Q: What does LDA give for HfOHI [R-3m] (remark: without LO-TO splitting)?
A: The highest phonon wavenumber at q = 0 (without LO–TO splitting) is 1328 cm⁻¹.

Q: What does r2SCAN give for sphalerite-type cadmium(II) telluride (ε_biax = +1% in the (110) plane)?
A: The E_strain is 1.455 meV per atom and the mean in-plane stress σ_∥ (positive = tensile) is 0.657 GPa.